Simulation summary

Q: What does r2SCAN meta-GGA give for MgLa2PbO6 in R-3?
A: The calculated band gap is 3.09 eV.